compound  space group  theory  result
KNa2AsO4  I-42m  r²SCAN  heat of formation -1.89 eV atom⁻¹
yttrium silver antimonide (Y$_{2}$AgSb$_{4}$)  No. 115  r2SCAN+rVV10  elastic modulus c$_{11}$ 113 GPa; elastic modulus c$_{12}$ 62.5 GPa; elastic modulus c$_{13}$ 52.5 GPa; elastic modulus c$_{33}$ 83.7 GPa; elastic modulus c$_{44}$ 30.3 GPa; elastic modulus c$_{66}$ 48.7 GPa
Cu2GaAl2  Pmmn  r²SCAN  unscreened Drude ħω_p 6.00 eV; lowest bare plasma energy over all polarisations 4.67 eV; energy of the lowest-lying plasmon 15.60 eV; total solar absorptance of an opaque surface 35 %; luminous transmittance T$_{lum}$ for a 10 nm thin film 12 %; hyperbolic spectral bandwidth Δ(ħω) 0.00 eV
silver chromium fluoride (AgCrF$_{6}$)  No. 2  r2SCAN+U  bulk modulus 31 GPa